Calculated properties

[rVV10] trigonal LaPtI (space group P-3m1, #164), +0.75% equibiaxial strain in (0001): cell volume per atom = 33 Å³ per atom
[PET-OMat-S (machine-learned potential)] tetragonal ordered Ge0.375Si0.625 (space group P-4m2, #115), +1.2% equibiaxial strain in (110): cell volume per atom = 22 Å³ per atom
[SevenNet-l3i5 (machine-learned potential)] triclinic AgCuGa2SeSTe2 (space group P1, #1): shear modulus (VRH average) = 16.98 GPa, aggregate Young's modulus Y (VRH) = 45.68 GPa, highest Γ-point phonon frequency of the simulation cell = 287.0 1/cm, formation energy referenced to the C2 phases of AgCuGa2Se2Te2 and AgCuGa2S2Te2 = -2.121 meV per atom, Voigt-Reuss-Hill Poisson ratio ν_VRH = 0.345, vL (polycrystal) = 3.642 km/s
[r2SCAN meta-GGA] trigonal CsNaHgF6 (space group P3m1, #156) (remark: doubtful: two programs disagree under PBEsol): lattice constant c = 5.505 angstrom, average Na-site bond length (12 nearest neighbors) = 2.970 angstrom
[r2SCAN+rVV10] orthorhombic BaAg2GeSi (space group Fmm2, #42): cell volume per atom = 22 Å³ per atom
[WC] tetragonal TaZnAl2 (space group I-4m2, #119): cell volume per atom = 15 Å³ per atom
[DFT (PBEsol)] K5LiO2Po (space group P4/mmm): Debye temperature derived from elastic moduli = 183.9 K
[DFT (PBEsol)] rhombohedral InGa3As2Sb2 (space group R3m, #160), -1.5% equibiaxial strain in (11-20): E(ε) − E(0) = 4.445 meV per atom, average in-plane stress (σxx + σyy)/2 (tensile > 0) = -1.767 GPa
[HSE06 hybrid DFT] tetragonal BaMgTl3 (space group I-4m2, #119): softest optical mode frequency at q = 0 (negative if unstable) = 14.87 1/cm
[HSE12] cubic YPd7 (space group Fm-3m, #225): cell volume per atom = 16 Å³ per atom
[optB86b-vdW] monoclinic HfSn2S5Se (space group Cm, #8): electron band mass = 0.85 m₀
[optB88-vdW] LaNbS4 (space group P2/c): calculated Eg (direct) = 1.130 eV